Computed values

optB88-vdW//rev-vdW-DF2 run on the reaction HCOOH* → HCOO* + H* on Mo(321) precovered with 1.2 PhEt per nm², 1.67 nm² cell, PhEt: ethylbenzene (remark: not checked against measurements) finished: energy change of the surface reaction, each species adsorbed on its own = -1.47 eV
r2SCAN+rVV10 on rescaled r2SCAN geometries run on Ni2Al3 in P-3m1, I trapped at a vacancy of Al, the lowest of the inequivalent Al sites, I next to 5 Ni and 6 Al, including the vacancy's formation, I taken from I2 gas, removed Al referred to the pure element (remark: not checked against measurements) finished: heat of solution without zero-point correction = 3.18 eV, heat of solution with the ZPE correction calculated in r2SCAN = 3.20 eV